Within r²SCAN+rVV10, a Pb atom occupying an Al lattice site in L10 TiAl (1 in every 16 substituted) is found to have a density of states within about 0.4 eV of the Fermi energy of 0.771 states/eV per atom. Within HSE06 hybrid DFT, Co<sub>2</sub>Pt<sub>3</sub>Cu in P4/mmm, no. 123 is found to have a net magnetization of 0.89 μB per atom. KRbAsOF5 in Imm2 was studied in GGA-PBEsol, where its mean high-frequency relative permittivity equals 2.128 and its direction-averaged n(0) equals 1.459. kagome KV<sub>3</sub>Sb<sub>5</sub> was studied in OFR2, where its density of states within about 0.4 eV of the Fermi energy equals 0.585 states/eV per atom. Within PET-OMat-S (machine-learned potential), Nb<sub>4</sub>SnC<sub>2</sub>S in P-6m2, no. 187 is found to have an elastic constant C<sub>44</sub> of 112.8 GPa, an isotropic Poisson ratio (VRH) of 0.241, an isotropic aggregate V<sub>P</sub> of 6.334 km s⁻¹, a v<sub>t</sub> (polycrystal) of 3.701 km s⁻¹ and a Debye temperature Θ<sub>D</sub> from the average sound velocity of 494.9 K. Within rVV10, a sheet of Ni5AsTe2 in I4/mmm (1 layer) is found to have a density of states within about 0.2 eV of the Fermi energy of 0.827 states/eV per atom. Within OFR2, Fe2CoPt2Ni3 in P4mm is found to have a density of states within about 0.4 eV of the Fermi energy of 0.802 states/eV per atom, a spin polarization ratio near the Fermi energy of -51.90 % and a largest atomic spin magnetic moment of 3.023 μ_B. Within GGA-PBEsol, KNa2P in Pmmn is found to have a formation enthalpy of -0.28 eV/atom. Within r²SCAN-L, MoW<sub>5</sub>Si<sub>2</sub> in P-4m2, no. 115 is found to have a density of states within about 0.4 eV of the Fermi energy of 0.452 states/eV per atom and an excess enthalpy over a mechanical mixture of Pm-3n Mo<sub>3</sub>Si and Pm-3n W<sub>3</sub>Si of -1.592 meV per atom. Within HSE06 hybrid DFT, TiTa<sub>2</sub>WN<sub>4</sub> in P3m1, no. 156 is found to have a density of states within about 0.4 eV of the Fermi energy of 0.169 states/eV per atom, a shear modulus (VRH average) of 262.2 GPa, a VRH Young's modulus of 632.0 GPa, an elastic constant C<sub>11</sub> of 710.8 GPa, an elastic constant C<sub>12</sub> of 199.2 GPa and an elastic constant C<sub>13</sub> of 139.9 GPa. Within SCAN+rVV10, the (100) surface of In2Al3Sb5 in Imm2 (8.9 Å film) (remark: doubtful: it includes the strain energy of another functional's geometry) is found to have a γ<sub>surf</sub> of 0.65 J m-2. Within r²SCAN+rVV10+SOC, Pb substituting for Ga in CaMgGa2 in P4/mmm (1 in 16) is found to have a density of states within about 0.4 eV of the Fermi energy of 0.317 states/eV per atom.